DFT results

* an extra La atom in amorphous MgSiO3, charge +3, mean over cells: r²SCAN (remark: a learned potential made the glass) atoms-in-molecules charge of La at the migration TS 2.20 e, net spin moment at the transition state of migration 0.0 μ_B, minimum La–neighbour separation at the saddle point of the migration path 2.25 Å, saddle-point strain energy of the amorphous network during migration 6.25 eV
* hexagonal lanthanum(III) oxide, H_i-Sr_La associate, charge state 0: r²SCAN La Bader charge (one atom, 3.3 Å from the defect center) 2.05 e, La Bader charge (one atom, 3.4 Å from the defect center) 2.08 e, O Bader charge (one atom, 3.4 Å from the defect center) -1.37 e, La Bader charge (one atom, 3.5 Å from the defect center) 2.09 e, O Bader charge (one atom, 3.5 Å from the defect center) -1.38 e, O Bader charge (one atom, 3.8 Å from the defect center) -1.37 e
* molybdenum mononitride (space group Pnma), La diffusion via vacancies, replacing molybdenum, paired with a molybdenum vacancy, with b < c < a: r²SCAN (remark: a structure wasn't relaxed in its final electronic state) net atomic charge of La from Bader analysis, lowest-energy state 1.70 e, magnetic moment of the lanthanum atom in the minimum-energy configuration 0 μ_B, ground-state relaxation volume 8.3 Å^3, shortest La-N distance in the lowest-energy state 2.25 Å, shortest La-Mo distance in the lowest-energy state 2.79 Å
* La_Cu in a-Cu50Ta50, avg. over sites: r²SCAN (remark: a learned potential made the glass) electrons lost by La according to Bader charge analysis 0.73 e, La Bader volume 19.8 Å^3, magnetic moment of La 0 μ_B, nearest-neighbor distance of La 2.65 Å
* interstitial La in amorphous Si4O5N2, total cell charge +2, mean over cells of the lowest-energy site: r²SCAN (remark: a learned potential made the glass; charge or spin leaves the guest in some cells) electrons lost by La according to Bader charge analysis 2.19 e, total magnetic moment 1 μ_B
* interstitial La in amorphous TaC, initially placed in the largest voids and relaxed, averaged over sites: r²SCAN (remark: a learned potential made the glass) net atomic charge of La from Bader analysis, saddle point of the easiest hop 1.28 e, volume of the Bader basin of La at the easiest hop's saddle 18.8 Å^3, local magnetic moment of La at the transition state of the lowest-barrier jump 0 μ_B, nearest-neighbour distance of La at the saddle point of the lowest-barrier hop 2.40 Å
* nickel monoaluminide (space group Pm-3m), La_Ni center: r²SCAN QTAIM atomic charge q(La) 0.48 e, local magnetic moment on La 0 μ_B, relaxation volume ΔV_rel 27.4 Å^3, nearest La–Al separation 2.78 Å, nearest La–Ni separation 2.87 Å
* zirconium diboride (space group P6/mmm), La_Zr center: r²SCAN QTAIM atomic charge q(La) 1.20 e, local magnetic moment on La 0 μ_B, relaxation volume ΔV_rel 11.7 Å^3, nearest La–B separation 2.63 Å, nearest La–Zr separation 3.18 Å
* Os (space group P63/mmc), La on Os's site: r²SCAN QTAIM atomic charge q(La) 1.00 e, local magnetic moment on La 0 μ_B, relaxation volume ΔV_rel 11.5 Å^3, nearest La–Os separation 2.77 Å
* dimolybdenum carbide (space group Pbcn), La diffusion via vacancies, replacing molybdenum, paired with a molybdenum vacancy, with a < c < b: r²SCAN net atomic charge of La from Bader analysis, lowest-energy state 1.33 e, magnetic moment of the lanthanum atom in the minimum-energy configuration 0 μ_B, ground-state relaxation volume 4.0 Å^3, shortest La-C distance in the lowest-energy state 2.66 Å, shortest La-Mo distance in the lowest-energy state 2.77 Å
* tantalum metal (space group Im-3m), La diffusion via vacancies, on the Ta sublattice, in a pair with one Ta vacancy: r²SCAN QTAIM (Bader) net atomic charge of La at the saddle point 0.37 e, local magnetic moment on La in the transition state 0 μ_B, transition-state relaxation volume 1.8 Å^3, minimum La-Ta distance at the transition state 2.86 Å